Computed values

AlWB in Cmcm
functional: DFT (r2SCAN)
minimum principal-axis bare plasma energy ħω_p,min: 2.19 eV
lowest volume plasmon energy Ep: 22.29 eV
hyperbolic bandwidth: 0.08 eV

Y3Co2Pt in P4/mmm
functional: r2SCAN with spin–orbit coupling
magnetocrystalline anisotropy constant: 0.065 MJ/m³
MAE: 0.024 meV per magnetic atom

Pt₂VTi in P4/mmm
functional: DFT (r2SCAN)
total ms (with SOC): 0.66 μB per formula unit

Mg₃CaBa₄ in Pmmm
functional: DFT (r2SCAN)
bare plasma frequency ωpl: 2.17 eV
vF,rms: 3.25 ×10⁵ m/s
bulk resistivity × electron mean free path: 37.1 ×10⁻¹⁶ Ω m²
min. plasma freq.: 1.48 eV
largest principal value of ωp: 2.98 eV
ρ × λ (best axis): 22.4 ×10⁻¹⁶ Ω m²

wolframite-type NbScO₄, antisite niobium on the scandium sublattice, in the growth limit that most favours this defect
functional: r2SCAN with HSE06 band edges
formation energy for EF in the middle of the band gap: -2.40 eV

film of Sn (100) on NaCl (001)
functional: r2SCAN+rVV10
vertical distance across the interface: 3.48 angstrom

SnBa₂Se₂S₂ in P2₁/m
functional: r2SCAN with spin–orbit coupling
intrinsic thermopower at 900 K with a scattering rate proportional to the density of states: -479 μV/K

NiCo3Se4 in P-43m
functional: r2SCAN with spin–orbit coupling
magnetocrystalline anisotropy constant: -0.13 MJ/m³
MAE: -0.044 meV per magnetic atom

WSc₆O₁₂ in R3̄, antisite tungsten on the scandium sublattice, in the growth limit that most favours this defect
functional: r2SCAN with HSE06 band edges
formation energy for EF in the middle of the band gap: -2.41 eV

UHo₃K₃S₈ in R3̄m
functional: r2SCAN+rVV10
size of the spin moment μS per uranium atom with spin-orbit interaction, neglecting 4f moments: 1.77 μ_B

Ag₂SiTe₃ in Cc
functional: r2SCAN+rVV10
per-axis rms displacement of Ag atoms from equilibrium at 298 K: 0.207 angstrom
per-axis rms displacement of Si atoms from equilibrium at 298 K: 0.121 angstrom
per-axis rms displacement of Te atoms from equilibrium at 298 K: 0.148 angstrom

PtPd₃ in I4/mmm
functional: r2SCAN with spin–orbit coupling
magnetocrystalline anisotropy constant: 1.04 MJ/m³
MAE: 0.097 meV per magnetic atom
magnetic anisotropy field HK: 7.9 T
dimensionless magnetic hardness (κ): 3.44
theoretical maximum energy product: 22 kJ/m³

sulvanite Cu3VS4 in P-43m
functional: HSE06 with spin–orbit coupling
thermoelectric power of the undoped crystal at 900 K: 771 μV/K

ScZr2AuN in P4/mmm
functional: DFT (r2SCAN)
Au-site Vzz: -5.45 ×10²¹ V/m²
EFG asymmetry (Au): 0.00
Au quadrupolar coupling magnitude: 72.1 MHz
highest NQR transition frequency for Au: 36.1 MHz

C2/c Bi2Se3O10(100) on P42/nmc ZrO2(001)
functional: r2SCAN+rVV10 with HSE06 band edges
remark: this method missed its lab check
valence band offset of Bi₂Se₃O₁₀ with respect to ZrO₂: 0.15 eV
conduction band offset of Bi₂Se₃O₁₀ with respect to ZrO₂: -1.09 eV

MnCu₂Br₈ in P1̄
functional: r2SCAN+U+rVV10
effective mass of holes at an angle of 19° to [11̄0]: 1.1 m_e
hole effective mass at 16° from the normal to the ab plane: 12 m_e
effective mass of holes at an angle of 19° to [110]: 16 m_e